Calculated properties

Within LDA, Mg2Cd2HgSe5 (space group Imm2) is found to have a V/N of 27.0 Å³/atom. Co2RhNi3Mg6 (space group Immm) (+1% (001) biaxial strain) was studied in r2SCAN+SOC, where its V/N equals 13.9 Å³/atom.